Formula & Space group & Method & Computed E$_{g}$ [eV] \\
\hline
LiAlTiO4 & Imma & DD-r2SCANH & 5.45 \\
Sr2Ga2O5 & Pbca & HSE06 & 4.83 \\